First-principles data

[PBEsol on HSE06 geometries] quartz (silicon(IV) oxide) (P3₂21), tin–copper complex (Sn_Si–Cuᵢ), charge +2, spin 1/2, about C1 symmetry, nucleus: Cu with 4 O at 1.87 to 2.22 Å, part of the defect and with the most spin (remark: transition-metal guests' couplings missed their lab check; much of the isotropic part may be the PAW potential's error; the orbital term is left out, and may be large): isotropic hyperfine coupling constant a_iso for ⁶³Cu = 123 MHz
[DD-PBE0 on HSE06 geometries] wurtzite ZnO (P63mc), Cu on Zn's site next to Na on Zn's site, charge 0, spin 1, about Cs symmetry, nucleus: Cu with 4 O at 1.84 to 1.93 Å, part of the defect and with the most spin (remark: transition-metal guests' couplings missed their lab check; much of the isotropic part may be the PAW potential's error; the orbital term is left out, and may be large): isotropic hyperfine coupling constant a_iso for ⁶³Cu = -266 MHz
[DD-PBE0 on HSE06 geometries] monoclinic hafnium(IV) oxide, lanthanum–copper complex (La_Hf–Cuᵢ), charge -1, spin 1/2, about C1 symmetry, nucleus: Cu with 3 O at 1.94 to 2.23 Å and 4 Hf at 2.59 to 2.77 Å, part of the defect and with the most spin (remark: transition-metal guests' couplings missed their lab check; this charge is never the stable one; much of the isotropic part may be the PAW potential's error; the orbital term is left out, and may be large): isotropic hyperfine coupling constant a_iso for ⁶³Cu = 1846 MHz